Simulation summary

Crystal	Symmetry	Case	Method	Result
AgInGeSe₄	I4̄, tetragonal	holes	HSE06 with spin–orbit coupling	maximum PF/τ at room temperature with a Seebeck coefficient of at least 100 μV/K in magnitude 12 ×10¹⁰ W/(m K² s)
Zr₂Pd₂InSb	I4̄2d, tetragonal	for T = 300 K	r2SCAN meta-GGA	lattice thermal conductivity 12 W/m-K; isotopically pure lattice thermal conductivity 12 W/m-K; lattice thermal conductivity including grain-boundary scattering (100 nm grains) 6.5 W/m-K; thermal diffusivity α (lattice only) 6.4 mm²/s; volumetric specific heat at constant volume 1.84 MJ/(m³ K); anharmonic phonon line width in % of frequency (heat-capacity-weighted average) 0.46